DFT results

La9Pd5Pt [P1] by PBEsol -> E_form -0.66 eV per atom
ordered InP0.5Sb0.5 [P-4m2, #115] by PBEsol+D3(BJ) -> E_form -0.03 eV per atom
Ba2PbO4 [Pbam] by PBEsol (remark: doubtful: it includes the strain energy of another functional's geometry) -> E_form -1.99 eV per atom
ordered CaSn0.5Ge0.5 [Amm2, #38] by r2SCAN -> E_form -0.73 eV per atom